Calculated properties

[LDA] IPPd8 (P-4): mean density of states in a window of roughly ±0.4 eV centred on EF = 0.539 states/eV per atom
[PBE+D3(BJ)] TiSnSe4 (P21/m) (remark: doubtful: the average over energy may be far from the value at the Fermi level itself, and can even change the other way): mean density of states in a window of roughly ±0.4 eV centred on EF = 0.289 states/eV per atom